Calculated properties

Ca2HfPt7As3 (space group I-4m2) | r2SCAN | Hf quadrupolar coupling constant C$_{Q}$ (absolute value) 209 MHz | position of the highest-frequency peak in the hafnium NQR spectrum 44.8 MHz
tetragonal CuAu$_{6}$Sb (space group P4/mmm, tetragonal) | r2SCAN | Sb quadrupolar coupling constant C$_{Q}$ (absolute value) 180 MHz | position of the highest-frequency peak in the antimony NQR spectrum 54.0 MHz
Ba5Ga2Sb (space group I4/mcm) | r2SCAN | Sb quadrupolar coupling constant C$_{Q}$ (absolute value) 73.6 MHz | position of the highest-frequency peak in the antimony NQR spectrum 22.1 MHz
Hf3AlO (space group Cmcm) | r2SCAN | O quadrupolar coupling constant C$_{Q}$ (absolute value) 1.07 MHz | position of the highest-frequency peak in the oxygen NQR spectrum 0.287 MHz
orthorhombic Sr$_{2}$Ni$_{2}$Rh (space group Immm, orthorhombic) | r2SCAN | Ni quadrupolar coupling constant C$_{Q}$ (absolute value) 11.1 MHz | position of the highest-frequency peak in the nickel NQR spectrum 6.03 MHz | principal component of the electric field gradient at the rhodium site 3.49 ×10²¹ V/m² | EFG asymmetry (Rh) 0.50
triclinic C$_{14}$H$_{10}$F$_{3}$NO (space group P-1, triclinic) | r2SCAN+rVV10 | N quadrupolar coupling constant C$_{Q}$ (absolute value) 3.54 MHz | position of the highest-frequency peak in the nitrogen NQR spectrum 2.87 MHz
tetragonal Sr$_{2}$MgGa$_{3}$Sn$_{4}$ (space group P-4m2, tetragonal) | r2SCAN | Mg quadrupolar coupling constant C$_{Q}$ (absolute value) 1.87 MHz | position of the highest-frequency peak in the magnesium NQR spectrum 0.560 MHz
triclinic NaSrP$_{3}$O$_{9}$ (space group P-1, triclinic) | r2SCAN | Sr quadrupolar coupling constant C$_{Q}$ (absolute value) 43.0 MHz | position of the highest-frequency peak in the strontium NQR spectrum 7.11 MHz
rhombohedral NiPd$_{2}$Sn$_{4}$ (space group R-3m, rhombohedral) | r2SCAN | Pd quadrupolar coupling constant C$_{Q}$ (absolute value) 66.0 MHz | position of the highest-frequency peak in the palladium NQR spectrum 19.8 MHz
tetragonal ScZrCu (space group I4mm, tetragonal) | r2SCAN | Zr quadrupolar coupling constant C$_{Q}$ (absolute value) 2.61 MHz | position of the highest-frequency peak in the zirconium NQR spectrum 0.782 MHz | principal component of the electric field gradient at the copper site -2.45 ×10²¹ V/m² | EFG asymmetry (Cu) 0.00 | Cu quadrupolar coupling constant C$_{Q}$ (absolute value) 13.0 MHz | position of the highest-frequency peak in the copper NQR spectrum 6.51 MHz
orthorhombic Mg$_{2}$Pd$_{8}$Bi (space group Immm, orthorhombic) | r2SCAN | Bi quadrupolar coupling constant C$_{Q}$ (absolute value) 234 MHz | position of the highest-frequency peak in the bismuth NQR spectrum 38.0 MHz
tetragonal Ru$_{2}$GaP (space group P4/mmm, tetragonal) | r2SCAN | Ga quadrupolar coupling constant C$_{Q}$ (absolute value) 3.30 MHz | position of the highest-frequency peak in the gallium NQR spectrum 1.65 MHz | principal component of the electric field gradient at the phosphorus site 0.12 ×10²¹ V/m² | EFG asymmetry (P) 0.00